When silver interstitial at the 90° Shockley partial in cubic silicon in Fd3̄m (Burgers vector 1/6⟨112⟩, line along ⟨110⟩, glide plane (111), core structure: glide set, with the single-period reconstruction, one defect per 15.4 Å of line) is calculated with r²SCAN, the nearest-neighbor distance of Ag in bulk, q = +1 is 2.50 Å and the net charge on the silver atom from Löwdin population analysis, for the bulk defect with total charge +1 is 0.88 e.

We ran r²SCAN on interstitially incorporated Ag in H-containing amorphous SiBCN (8% H) (charge state q = -1, lowest-energy site per supercell, averaged over supercells) (remark: this method missed its lab check; the glass is a bond-switching model; the guest binds to a flaw of the glass in some cells) and found that its dNN of Ag is 2.02 Å.